With r2SCAN+rVV10, we obtain for In3GaSb4 (space group I-42m) an elastic tensor component C<sub>11</sub> of 70.6 GPa, an elastic tensor component C<sub>12</sub> of 36.8 GPa, an elastic tensor component C<sub>13</sub> of 37.1 GPa, an elastic tensor component C<sub>33</sub> of 70.2 GPa, an elastic tensor component C<sub>44</sub> of 32.5 GPa and an elastic tensor component C<sub>66</sub> of 32.5 GPa.
With r2SCAN+U, we obtain for CuMgPt<sub>2</sub>O<sub>6</sub> (space group Cmmm) a net magnetic moment μ of 0.00 μB/atom.